Calculated properties

Formula  System  Functional  Cl–Hf distance for the bond formed in the reaction, in the product [Å]  Si–O distance for the bond formed in the reaction, in the product [Å]
unpassivated monoclinic HfO2(-111) surface  reaction SiCl3* → SiCl2* + Cl* (further dissociation; following Si2Cl6 → SiCl3* + SiCl3*; the grafted Si is bonded to one O of the surface; SiCl3 = trichlorosilyl), 1.31 nm² slab cell  r2SCAN+rVV10  2.78  1.62